First-principles data

We ran r²SCAN on the W-O pair (W on Cu's site and interstitial O) in Cu (Fm-3m) (108-site supercell, 3.11 Å apart, sharing 3 host neighbours, O beside 6 Cu) (remark: not checked against measurements) and found that its pair binding energy (positive when binding is favorable) is -0.215 eV.
When the complex formed by two interstitial oxygen atoms in Al (aluminum) (Fm$\bar{3}$m) (108-site supercell, 2.34 Å apart, sharing 2 host neighbours, each O beside 4 Al) is calculated with PBEsol on rescaled r2SCAN geometries (remark: not checked against measurements; takes r2SCAN's k-mesh correction, which is too large for this functional), the pair binding energy (positive when binding is favorable) is 0.072 eV.